Calculated properties

Calculations on FePtPdNi [Pmmm] (under uniaxial strain of -1% in the [010] direction) with WC yield a magnetic moment of 1.1 μ_B/atom.
Calculations on CaCu5-type LaCo5 [P6/mmm] with revTPSS yield a magnetic moment of 1.2 μ_B/atom. In experiments on LaCo5 (P6/mmm), the saturation moment per atom is 1.18 μB (CaCu5 type, 4.2 K).
With DFT-LDA, we obtain for Ga3AlP3Sb [Pmm2] (remark: without LO-TO splitting) a highest-frequency Γ mode without LO–TO splitting of 420 cm^-1.
With GGA-PBE, we obtain for B2 IrAl [Pm-3m] (-3% uniaxial strain along [111], other dimensions held) a computed bandgap energy of 0.0 eV.
With PBE+D3(BJ), we obtain for Ba3Sn2 [P43212] (remark: doubtful: the k-points may have missed a band edge, or a crossing of bands) an electron effective mass m* of 1.24 m_0.
Calculations on Mg2ZnO3 [P-3m1] (under uniaxial strain of +1% in the [0001] direction) with GGA-PBE yield a reciprocal of the direction-averaged inverse hole effective mass of 1.080 m_0, a strain energy per atom of 0.796 meV/atom and a tension-positive uniaxial stress of 2.841 GPa.
With DFT-LDA, we obtain for NbSSe [P63mc] a computed bandgap energy of 0.0 eV.
Calculations on Dy3Ni4As4 [Pmmm] with GGA-PBE yield a cell parameter a of 3.900 Å, a b-axis length of 4.028 Å and a cell length c of 12.10 Å.